ordered NiSi0.25Ge0.75 (#6), -1% axial strain in the [001] direction; DFT-PBEsol; unit-cell edge length a: 5.282 angstrom; b: 3.431 angstrom; c lattice constant: 5.637 angstrom; D_calc: 7.815 g/cm3; mean distance to the closest neighbouring atom: 2.309 angstrom; minimum distance from Si to its nearest neighbors: 2.260 angstrom
Cd2HgS2Se (P3m1); PET-MAD-S 1.6 (machine-learned potential); average volume per atom: 26.8 Å³/atom
Hf1 Si4 Ti1 Zr2 (#6), (001) plane strained biaxially by -2%; DFT-r2SCAN; computed band gap: 0.00 eV
Au2 Na2 Se1 Te1 (#99); DFT-PBE; computed band gap: 0.00 eV
Cl1 Cu2 Li2 N1 (#71), (010) plane strained biaxially by +1%; DFT-r2SCAN; average volume per atom: 16.3 Å³/atom
Ge6 Ta2 W1 (#21), fixed V2WGe6 cell; DFT (LDA); D(E) averaged from about 0.2 eV below to about 0.2 eV above EF: 0.268 states/eV per atom
Al3PAs2 (I-4m2), +3.6% uniaxial strain along [001], other dimensions held; SCAN; ΔE vs. the undeformed cell: 10.81 meV/atom; uniaxial normal stress (compression negative): 4.338 GPa
ordered Ge0.7Si0.3 (#160), +4.5% axial strain in the [0001] direction; DFT-PBE; average volume per atom: 23.6 Å³/atom